crystal & symmetry & system & method & remark & result & experiment \\
\hline
Sn2HfTiO6 & I4mm & - & MS2 & - & computed min. direct gap 2.183 eV & - \\
Pb2CdBr6 & P3m1 & - & rev-vdW-DF2 & - & E_f -1.11 eV atom⁻¹ & - \\
InGaAlAs3 & Cm & - & PBE+D3 & - & E_f -0.36 eV atom⁻¹ & - \\
orthorhombic FeCo₇ & Fmmm, no. 69 & - & DFT-PBE & - & lattice parameter along the a axis 4.993 Å; unit-cell parameter b 7.057 Å; c 10.01 Å; density 8.820 g/cc; average distance from each atom to its closest neighbor 2.476 Å; shortest Fe–neighbor distance in the first coordination shell 2.497 Å & - \\
orthorhombic TiVO₄ & Pnc2, no. 30 & -3% axial strain along [001] at fixed cross-section & PET-OMat-S (machine-learned potential) & - & strain energy 9.604 meV per atom; longitudinal stress in uniaxial tension (+) or compression (−) -10.16 GPa & - \\
AgNS2 & Imm2 & - & r²SCAN+D3(BJ) & - & V/N 17.6 Å³ per atom & - \\
trigonal Mo₄S₃Se₅ & P3m1, no. 156 & P3m1-ordered, unlike-pair fraction 25% & DFT (LDA) & doubtful: it includes the strain energy of another functional's geometry & E − E(P3m1 order, 15% unlike pairs) 1.312 meV per atom & - \\
orthorhombic In₃AlAs₄ & Amm2, no. 38 & - & DFT-PBE & - & V/N 28.0 Å³ per atom & - \\
rhombohedral Sb₃Ga₄As₇ & R3m, no. 160 & - & DFT-PBE & doubtful: the cells may differ in a second way, such as a distortion that only some of them made, so their differences needn't come from the stated change & E_f -0.11 eV atom⁻¹ & - \\
tetragonal Sr₂CdAlBi₄ & I-4m2, no. 119 & - & DFT-PBE & - & density of states within about 0.2 eV of the Fermi energy 0.248 states/eV per atom & - \\
MoSSe & - & isolated sheet & DFT-r2SCAN & doubtful & valence band maximum below the vacuum level 6.20 eV & - \\
rocksalt PbTe & Fm-3m, no. 225 & uniaxial [001] strain of +1.2% & DFT-PBEsol & - & density 8.253 g/cc; average distance from each atom to its closest neighbor 3.216 Å; shortest Pb–neighbor distance in the first coordination shell 3.216 Å; longest center-to-vertex distance in the Pb coordination polyhedron 3.256 Å; mean transverse strain ε_trans -0.035 % & unstrained PbTe (Fm-3m): density = 8.16 g/cm³ (given as specific gravity) \\
MoSeTe & - & isolated sheet, biaxially strained in plane by +2.4% & AM05 & without LO-TO splitting & highest Γ-point phonon frequency 314 cm⁻¹ & - \\
InScN2 & P3m1 & - & DFT-PBEsol & - & εs 13.0 & - \\
trigonal GeBi₂Sb₂S₇ & P3m1, no. 156 & - & HSE06@PBE & - & computed band gap 0.95 eV & - \\
CrS₂ & - & isolated sheet & DFT-r2SCAN & doubtful & vacuum work function 5.20 eV & - \\
trigonal In₂PAs & P3m1, no. 156 & P3m1-ordered, unlike-pair fraction 33% & PBEsol+D3 & doubtful: it includes the strain energy of another functional's geometry & E − E(P3m1 order, 17% unlike pairs) 0.222 meV per atom & - \\
MnP-type FeP & - & (010)-plane biaxial strain: -3% & PET-OMat-S (machine-learned potential) & - & strain energy 18.79 meV per atom; mean in-plane stress (negative in compression) -7.655 GPa & - \\
rhombohedral In₃Ga₂Al₂As₇ & R3m, no. 160 & - & DFT-PBEsol & doubtful: the gap is so narrow that the bands may be crossed or inverted & computed band gap 0.02 eV & - \\
hcp Sn & P63/mmc & - & PBE+D2 & doubtful & mean Fermi speed 11.51 10⁵ m/s & - \\
orthorhombic Mg₅ZnO₆ & Cmmm, no. 65 & - & rigid-ion Morse (force field) & - & V/N 9.4 Å³ per atom & - \\
orthorhombic InB₃N₃Sb & Pmm2, no. 25 & 8 GPa & PBE+D3(BJ) & - & lattice parameter along the a axis 2.644 Å; unit-cell parameter b 5.545 Å; c 7.829 Å; density 4.499 g/cc; average distance from each atom to its closest neighbor 1.581 Å; shortest In–neighbor distance in the first coordination shell 2.218 Å & - \\
AgNiAsCl & R3m & -0.8% biaxial strain in the (0001) plane & DFT-PBEsol & - & computed band gap 0.00 eV & - \\
Al2SeS & R3m & - & SevenNet-l3i5+D3(BJ) (machine-learned potential) & - & B0 23 GPa & - \\
InSe & - & isolated sheet & DFT-r2SCAN & - & computed band gap 2.14 eV & - \\
monoclinic GeSnO₄ & P2₁/c, no. 14 & (001)-plane biaxial strain: -0.8% & rigid-ion Morse (force field) & - & V/N 10.5 Å³ per atom & - \\
rhombohedral NaMoO₂ & R-3m, no. 166 & - & DFT-r2SCAN & - & lattice parameter along the a axis 2.836 Å; c 17.69 Å; density 6.100 g/cc; average distance from each atom to its closest neighbor 2.167 Å & a = 2.92, c = 17.12 Å (α-NaFeO2 type) \\
PbO & - & isolated sheet & GLLB-SC & - & orientationally averaged effective hole mass (harmonic average) 1.971 m_0 & - \\
In2VCS & P-6m2 & - & BLYP & - & V/N 21.3 Å³ per atom & - \\
cubic Ti₄C₃N & Pm-3m, no. 221 & - & DFT-PBEsol & - & lattice parameter along the a axis 4.269 Å; density 5.155 g/cc; average distance from each atom to its closest neighbor 2.135 Å; shortest C–neighbor distance in the first coordination shell 2.135 Å; longest center-to-vertex distance in the C coordination polyhedron 2.135 Å & - \\
hexagonal B₂NP & P-6m2, no. 187 & - & DFT (LDA) & - & orientationally averaged effective hole mass (harmonic average) 0.080 m_0 & - \\
trigonal NiZnInSb & P3m1, no. 156 & (0001)-plane biaxial strain: +0.5% & SevenNet-l3i5 (machine-learned potential) & - & V/N 20.1 Å³ per atom & - \\